Relaxed structures from a DFT study of interstitial Li at the Lomer edge dislocation in Si (Fd-3m)

They can include metastable forms and reference structures, such as a clean host or a free molecule. Learned potentials proposed many of the starting structures, and made any amorphous part.

The defect in the dipole's cell (LiSi560, charge +1), relaxed in r2SCAN:
561
Lattice="19.118 -19.3038 -1.9265 19.1181 19.3038 1.9234 0 0 15.3992" pbc="T T T"
Si 19.201 -17.249 -0.002
Si 21.218 -15.866 -0.002
Si 17.397 -15.837 -0.002
Si 15.894 -11.677 -0.001
Si 19.628 -11.739 -0.002
Si 23.468 -11.734 -0.003
Si 12.127 -11.55 -0.001
Si 25.449 -10.371 -0.003
Si 10.194 -10.287 -0.001
Si 14.051 -10.289 -0.001
Si 17.784 -10.317 -0.002
Si 21.551 -10.346 -0.003
Si 8.273 -6.471 -0.001
Si 12.114 -6.47 -0.001
Si 15.824 -6.309 -0.001
Si 19.527 -6.195 -0.002
Si 23.391 -6.17 -0.003
Si 27.346 -6.044 -0.004
Si 31.279 -6.044 -0.004
Si 10.193 -5.237 -0.001
Si 6.49 -5.022 -0.001
Si 13.897 -5.021 -0.001
Si 17.576 -4.815 -0.002
Si 21.391 -4.807 -0.003
Si 25.285 -4.746 -0.011
Si 33.34 -4.748 -0.01
Si 29.312 -4.587 -0.022
Si 9.003 -1.244 -0.001
Si 11.384 -1.244 -0.001
Si 5.412 -0.766 0
Si 14.974 -0.765 -0.002
Si 1.542 -0.71 -0.001
Si 18.845 -0.71 -0.002
Si 22.717 -0.668 -0.004
Si 35.908 -0.668 -0.006
Si 26.657 -0.54 -0.01
Si 31.969 -0.54 -0.009
Si 18.853 -18.592 1.924
Si 17.581 -14.483 1.924
Si 21.395 -14.496 1.923
Si 19.533 -13.106 1.923
Si 23.396 -13.136 1.922
Si 15.83 -12.989 1.924
Si 10.194 -9.008 1.924
Si 14.049 -9.006 1.924
Si 17.782 -8.983 1.923
Si 21.549 -8.956 1.923
Si 25.447 -8.937 1.922
Si 29.312 -8.931 1.922
Si 8.261 -7.745 1.924
Si 12.126 -7.744 1.924
Si 15.893 -7.621 1.923
Si 19.626 -7.562 1.923
Si 23.468 -7.571 1.922
Si 27.375 -7.489 1.922
Si 10.193 -3.991 1.924
Si 6.584 -3.721 1.924
Si 13.804 -3.721 1.924
Si 17.385 -3.46 1.923
Si 21.207 -3.44 1.923
Si 25.13 -3.365 1.922
Si 33.495 -3.366 1.923
Si 29.313 -3.161 1.922
Si 8.505 -2.477 1.924
Si 11.882 -2.477 1.924
Si 4.987 -2.098 1.925
Si 15.399 -2.097 1.923
Si 19.193 -2.052 1.923
Si 23.042 -2.018 1.923
Si 35.582 -2.018 1.922
Si 27.011 -1.91 1.922
Si 31.613 -1.912 1.922
Li 29.312 -0.326 1.92
Si 7.939 1.895 1.924
Si 12.447 1.894 1.924
Si 3.939 2.021 1.925
Si 16.448 2.021 1.923
Si 20.305 2.055 1.923
Si 24.097 2.104 1.923
Si 34.528 2.106 1.921
Si 27.618 2.5 1.922
Si 31.007 2.5 1.923
Si 10.193 3.11 1.924
Si 6.044 3.343 1.924
Si 14.342 3.342 1.924
Si 18.288 3.438 1.924
Si 22.11 3.466 1.923
Si 25.688 3.732 1.922
Si 32.936 3.733 1.922
Si 29.312 4.007 1.923
Si 8.257 7.481 1.924
Si 12.131 7.481 1.924
Si 16.037 7.569 1.924
Si 19.878 7.564 1.924
Si 23.612 7.626 1.923
Si 27.38 7.753 1.923
Si 10.194 8.924 1.923
Si 14.057 8.932 1.924
Si 17.954 8.956 1.924
Si 21.722 8.986 1.923
Si 25.455 9.014 1.923
Si 23.681 12.995 1.923
Si 16.116 13.132 1.923
Si 19.978 13.108 1.923
Si 18.114 14.496 1.923
Si 21.929 14.488 1.923
Si 19.201 -17.249 3.849
Si 21.217 -15.866 3.848
Si 17.394 -15.84 3.848
Si 15.894 -11.677 3.849
Si 19.628 -11.739 3.848
Si 23.468 -11.734 3.847
Si 12.127 -11.551 3.85
Si 25.449 -10.371 3.848
Si 10.194 -10.288 3.849
Si 14.051 -10.29 3.849
Si 17.784 -10.317 3.849
Si 21.551 -10.346 3.848
Si 8.273 -6.471 3.849
Si 12.114 -6.47 3.849
Si 15.824 -6.309 3.848
Si 19.527 -6.195 3.848
Si 23.39 -6.171 3.848
Si 27.346 -6.043 3.849
Si 31.278 -6.044 3.849
Si 10.193 -5.236 3.849
Si 6.49 -5.022 3.849
Si 13.897 -5.022 3.849
Si 17.576 -4.815 3.848
Si 21.391 -4.808 3.849
Si 9.003 -1.244 3.849
Si 11.384 -1.244 3.849
Si 5.412 -0.766 3.85
Si 14.974 -0.765 3.848
Si 18.845 -0.71 3.849
Si 35.907 -0.668 3.849
Si 7.546 0.545 3.849
Si 12.84 0.545 3.849
Si 3.605 0.668 3.85
Si 16.782 0.669 3.848
Si 20.653 0.712 3.848
Si 24.518 0.773 3.847
Si 34.107 0.774 3.845
Si 10.193 4.571 3.849
Si 6.17 4.74 3.849
Si 14.217 4.739 3.849
Si 18.11 4.808 3.849
Si 21.926 4.82 3.849
Si 25.607 5.03 3.849
Si 33.018 5.031 3.849
Si 29.313 5.251 3.848
Si 8.232 6.034 3.849
Si 12.155 6.034 3.849
Si 16.108 6.167 3.849
Si 19.973 6.197 3.849
Si 23.677 6.314 3.848
Si 27.389 6.479 3.848
Si 31.236 6.481 3.847
Si 17.957 10.346 3.849
Si 21.724 10.321 3.848
Si 25.456 10.296 3.848
Si 14.059 10.366 3.849
Si 16.038 11.732 3.849
Si 19.879 11.741 3.849
Si 23.612 11.683 3.848
Si 12.131 11.815 3.849
Si 22.12 15.843 3.848
Si 18.299 15.864 3.849
Si 20.312 17.251 3.848
Si 25.285 -4.747 3.855
Si 33.339 -4.748 3.856
Si 29.312 -4.587 3.866
Si 1.542 -0.71 3.85
Si 22.717 -0.669 3.851
Si 26.656 -0.54 3.854
Si 31.968 -0.541 3.854
Si 28.104 1.276 3.863
Si 30.52 1.276 3.864
Si 18.852 -18.593 5.774
Si 17.581 -14.484 5.773
Si 21.396 -14.496 5.773
Si 19.533 -13.106 5.773
Si 23.397 -13.136 5.772
Si 15.829 -12.99 5.773
Si 10.194 -9.008 5.774
Si 14.05 -9.006 5.774
Si 17.782 -8.983 5.774
Si 21.549 -8.956 5.773
Si 25.447 -8.937 5.773
Si 29.312 -8.93 5.773
Si 8.261 -7.745 5.774
Si 12.126 -7.744 5.774
Si 15.893 -7.621 5.773
Si 19.626 -7.562 5.773
Si 23.468 -7.571 5.774
Si 27.375 -7.488 5.775
Si 10.193 -3.991 5.774
Si 6.583 -3.721 5.774
Si 13.804 -3.721 5.773
Si 17.386 -3.459 5.773
Si 21.211 -3.437 5.773
Si 25.158 -3.341 5.773
Si 33.467 -3.342 5.774
Si 29.312 -3.11 5.778
Si 8.505 -2.476 5.774
Si 11.882 -2.477 5.774
Si 4.987 -2.098 5.775
Si 15.4 -2.097 5.773
Si 19.195 -2.053 5.773
Si 23.051 -2.021 5.774
Si 35.572 -2.021 5.774
Si 27.058 -1.897 5.776
Si 31.567 -1.898 5.776
Si 7.939 1.895 5.774
Si 12.447 1.895 5.774
Si 3.939 2.021 5.775
Si 16.448 2.021 5.774
Si 20.305 2.055 5.774
Si 24.1 2.1 5.776
Si 34.525 2.101 5.775
Si 27.623 2.496 5.8
Si 31.002 2.495 5.8
Si 10.193 3.11 5.774
Si 6.044 3.343 5.774
Si 14.342 3.342 5.774
Si 18.288 3.438 5.774
Si 22.113 3.463 5.774
Si 25.692 3.727 5.773
Si 32.932 3.727 5.772
Si 29.313 4.006 5.774
Si 8.257 7.481 5.774
Si 12.131 7.481 5.774
Si 16.037 7.569 5.774
Si 19.879 7.564 5.774
Si 23.612 7.626 5.773
Si 27.38 7.752 5.774
Si 10.194 8.924 5.774
Si 14.057 8.932 5.774
Si 17.954 8.956 5.774
Si 21.722 8.986 5.773
Si 25.455 9.013 5.773
Si 23.681 12.994 5.773
Si 16.116 13.132 5.775
Si 19.978 13.108 5.774
Si 18.114 14.496 5.775
Si 21.929 14.488 5.774
Si 19.201 -17.249 7.698
Si 21.218 -15.866 7.698
Si 17.393 -15.841 7.698
Si 15.894 -11.678 7.698
Si 19.628 -11.739 7.698
Si 23.468 -11.734 7.697
Si 12.127 -11.551 7.698
Si 25.449 -10.371 7.698
Si 10.194 -10.289 7.699
Si 14.051 -10.29 7.698
Si 17.784 -10.318 7.698
Si 21.551 -10.346 7.698
Si 8.273 -6.471 7.699
Si 12.114 -6.47 7.698
Si 15.825 -6.309 7.698
Si 19.528 -6.194 7.698
Si 23.394 -6.167 7.697
Si 27.349 -6.036 7.697
Si 31.276 -6.037 7.698
Si 10.193 -5.236 7.699
Si 6.49 -5.022 7.699
Si 13.897 -5.021 7.698
Si 17.576 -4.815 7.698
Si 21.392 -4.807 7.698
Si 25.287 -4.74 7.698
Si 33.337 -4.741 7.698
Si 29.312 -4.575 7.701
Si 9.003 -1.244 7.699
Si 11.384 -1.245 7.699
Si 5.412 -0.766 7.699
Si 14.974 -0.765 7.698
Si 1.542 -0.71 7.7
Si 18.845 -0.71 7.698
Si 22.717 -0.668 7.699
Si 35.908 -0.667 7.698
Si 26.658 -0.544 7.699
Si 31.967 -0.544 7.699
Si 7.546 0.545 7.699
Si 12.84 0.545 7.699
Si 3.605 0.668 7.7
Si 16.782 0.668 7.698
Si 20.653 0.711 7.698
Si 24.524 0.765 7.699
Si 34.101 0.766 7.698
Si 28.122 1.239 7.706
Si 30.503 1.239 7.707
Si 10.193 4.571 7.699
Si 6.17 4.74 7.699
Si 14.217 4.739 7.699
Si 18.11 4.808 7.699
Si 21.926 4.818 7.699
Si 25.607 5.028 7.7
Si 33.018 5.028 7.699
Si 29.313 5.247 7.702
Si 8.232 6.034 7.699
Si 12.155 6.034 7.699
Si 16.108 6.167 7.699
Si 19.973 6.197 7.699
Si 23.677 6.313 7.698
Si 27.389 6.477 7.698
Si 31.235 6.477 7.697
Si 17.957 10.346 7.699
Si 21.724 10.321 7.698
Si 25.456 10.296 7.698
Si 14.059 10.367 7.699
Si 16.038 11.732 7.7
Si 19.879 11.741 7.699
Si 23.612 11.682 7.698
Si 12.131 11.816 7.702
Si 22.119 15.843 7.698
Si 18.295 15.867 7.699
Si 20.31 17.251 7.698
Si 18.852 -18.593 9.623
Si 17.581 -14.484 9.622
Si 21.396 -14.496 9.622
Si 19.533 -13.106 9.622
Si 23.397 -13.136 9.622
Si 15.829 -12.99 9.623
Si 10.194 -9.008 9.623
Si 14.049 -9.006 9.623
Si 17.782 -8.982 9.623
Si 21.55 -8.954 9.622
Si 25.448 -8.935 9.622
Si 29.312 -8.928 9.622
Si 8.261 -7.745 9.624
Si 12.126 -7.744 9.623
Si 15.894 -7.621 9.623
Si 19.627 -7.561 9.622
Si 23.469 -7.569 9.622
Si 27.375 -7.485 9.622
Si 10.193 -3.991 9.624
Si 6.583 -3.721 9.624
Si 13.804 -3.721 9.623
Si 17.386 -3.459 9.622
Si 21.212 -3.437 9.622
Si 25.159 -3.342 9.622
Si 33.466 -3.343 9.622
Si 29.313 -3.109 9.622
Si 8.505 -2.477 9.623
Si 11.882 -2.477 9.624
Si 4.987 -2.098 9.624
Si 15.4 -2.097 9.623
Si 19.195 -2.053 9.623
Si 23.052 -2.021 9.622
Si 35.572 -2.021 9.622
Si 27.055 -1.897 9.622
Si 31.569 -1.898 9.622
Si 7.939 1.895 9.624
Si 12.447 1.894 9.624
Si 3.939 2.021 9.624
Si 16.448 2.021 9.623
Si 20.305 2.054 9.623
Si 24.1 2.1 9.623
Si 34.525 2.101 9.621
Si 27.621 2.484 9.622
Si 31.004 2.483 9.622
Si 10.193 3.11 9.624
Si 6.045 3.342 9.624
Si 14.342 3.342 9.624
Si 18.288 3.437 9.623
Si 22.113 3.462 9.623
Si 25.697 3.724 9.622
Si 32.928 3.724 9.622
Si 29.313 3.994 9.622
Si 8.257 7.482 9.624
Si 12.13 7.481 9.624
Si 16.037 7.569 9.624
Si 19.879 7.563 9.623
Si 23.612 7.625 9.623
Si 27.38 7.752 9.623
Si 10.194 8.924 9.624
Si 14.057 8.932 9.624
Si 17.954 8.956 9.624
Si 21.722 8.986 9.623
Si 25.455 9.013 9.623
Si 23.681 12.995 9.622
Si 16.112 13.136 9.624
Si 19.977 13.109 9.623
Si 18.113 14.497 9.624
Si 21.928 14.488 9.623
Si 19.201 -17.249 11.547
Si 21.218 -15.866 11.547
Si 17.394 -15.84 11.547
Si 15.894 -11.677 11.547
Si 19.628 -11.739 11.547
Si 23.469 -11.734 11.547
Si 12.127 -11.551 11.547
Si 25.449 -10.371 11.546
Si 10.194 -10.288 11.548
Si 14.051 -10.29 11.548
Si 17.784 -10.317 11.548
Si 21.552 -10.346 11.546
Si 8.273 -6.47 11.549
Si 12.114 -6.47 11.548
Si 15.825 -6.309 11.548
Si 19.528 -6.194 11.547
Si 23.394 -6.167 11.547
Si 27.349 -6.036 11.546
Si 31.276 -6.037 11.546
Si 10.193 -5.236 11.548
Si 6.49 -5.022 11.549
Si 13.897 -5.022 11.548
Si 17.577 -4.815 11.547
Si 21.393 -4.807 11.547
Si 25.287 -4.74 11.546
Si 33.337 -4.741 11.546
Si 29.312 -4.575 11.543
Si 9.003 -1.244 11.548
Si 11.384 -1.244 11.549
Si 5.412 -0.766 11.549
Si 14.974 -0.765 11.548
Si 1.542 -0.71 11.549
Si 18.845 -0.71 11.548
Si 22.717 -0.668 11.547
Si 35.907 -0.667 11.545
Si 26.658 -0.544 11.545
Si 31.967 -0.544 11.545
Si 7.546 0.545 11.549
Si 12.84 0.545 11.548
Si 3.605 0.668 11.549
Si 16.782 0.668 11.548
Si 20.653 0.711 11.547
Si 24.524 0.766 11.546
Si 34.101 0.766 11.545
Si 28.122 1.239 11.538
Si 30.503 1.239 11.538
Si 10.193 4.571 11.549
Si 6.17 4.74 11.549
Si 14.217 4.739 11.549
Si 18.11 4.808 11.548
Si 21.926 4.818 11.547
Si 25.607 5.027 11.546
Si 33.018 5.028 11.544
Si 29.313 5.247 11.542
Si 8.232 6.034 11.549
Si 12.155 6.034 11.549
Si 16.108 6.167 11.549
Si 19.973 6.196 11.548
Si 23.677 6.313 11.547
Si 27.389 6.476 11.547
Si 31.236 6.478 11.546
Si 17.956 10.348 11.549
Si 21.723 10.321 11.547
Si 25.456 10.297 11.547
Si 14.058 10.368 11.549
Si 16.037 11.734 11.549
Si 19.878 11.742 11.548
Si 23.612 11.683 11.547
Si 12.131 11.819 11.549
Si 22.119 15.843 11.548
Si 18.294 15.867 11.548
Si 20.31 17.251 11.548
Si 27.624 2.497 13.443
Si 31.002 2.496 13.444
Si 18.853 -18.592 13.472
Si 17.581 -14.483 13.471
Si 21.396 -14.496 13.472
Si 19.534 -13.105 13.472
Si 23.397 -13.136 13.472
Si 15.829 -12.989 13.472
Si 10.194 -9.008 13.473
Si 14.05 -9.006 13.473
Si 17.782 -8.982 13.473
Si 21.549 -8.956 13.472
Si 25.447 -8.937 13.471
Si 29.312 -8.93 13.471
Si 8.261 -7.744 13.473
Si 12.126 -7.744 13.473
Si 15.894 -7.62 13.473
Si 19.626 -7.561 13.472
Si 23.468 -7.571 13.47
Si 27.375 -7.488 13.468
Si 10.193 -3.991 13.473
Si 6.583 -3.721 13.474
Si 13.804 -3.721 13.473
Si 17.386 -3.459 13.472
Si 21.211 -3.437 13.471
Si 25.159 -3.341 13.47
Si 33.467 -3.341 13.471
Si 29.313 -3.11 13.467
Si 8.505 -2.477 13.473
Si 11.882 -2.477 13.473
Si 4.987 -2.098 13.474
Si 15.4 -2.097 13.473
Si 19.195 -2.053 13.472
Si 23.052 -2.021 13.47
Si 35.572 -2.021 13.469
Si 27.058 -1.897 13.468
Si 31.567 -1.897 13.468
Si 7.939 1.895 13.473
Si 12.447 1.895 13.473
Si 3.939 2.021 13.474
Si 16.448 2.021 13.473
Si 20.305 2.055 13.472
Si 24.099 2.1 13.469
Si 34.525 2.101 13.467
Si 10.193 3.11 13.473
Si 6.044 3.343 13.473
Si 14.342 3.342 13.473
Si 18.288 3.438 13.473
Si 22.112 3.463 13.473
Si 25.692 3.727 13.472
Si 32.932 3.728 13.471
Si 29.313 4.007 13.47
Si 8.257 7.482 13.473
Si 12.13 7.482 13.473
Si 16.037 7.569 13.473
Si 19.878 7.564 13.472
Si 23.612 7.627 13.471
Si 27.38 7.753 13.471
Si 10.194 8.924 13.473
Si 14.056 8.933 13.473
Si 17.954 8.956 13.473
Si 21.722 8.986 13.472
Si 25.455 9.013 13.472
Si 23.681 12.995 13.472
Si 16.112 13.136 13.474
Si 19.977 13.109 13.473
Si 18.113 14.497 13.473
Si 21.928 14.488 13.473
Si 7.546 0.545 15.398
Si 12.84 0.545 15.398
Si 3.605 0.668 15.399
Si 16.782 0.669 15.397
Si 20.653 0.712 15.397
Si 24.518 0.773 15.398
Si 34.107 0.775 15.397
Si 28.105 1.277 15.379
Si 30.522 1.277 15.381
Si 10.193 4.571 15.398
Si 6.17 4.74 15.398
Si 14.217 4.739 15.398
Si 18.11 4.808 15.398
Si 21.925 4.82 15.397
Si 25.606 5.031 15.395
Si 33.018 5.031 15.394
Si 29.312 5.25 15.396
Si 8.232 6.034 15.398
Si 12.155 6.034 15.398
Si 16.108 6.167 15.398
Si 19.973 6.198 15.398
Si 23.676 6.315 15.397
Si 27.389 6.48 15.397
Si 31.235 6.48 15.396
Si 17.957 10.346 15.398
Si 21.724 10.321 15.397
Si 25.456 10.297 15.397
Si 14.059 10.367 15.398
Si 16.038 11.732 15.397
Si 19.879 11.742 15.398
Si 23.612 11.683 15.397
Si 12.131 11.816 15.395
Si 22.119 15.843 15.398
Si 18.294 15.867 15.398
Si 20.31 17.251 15.397
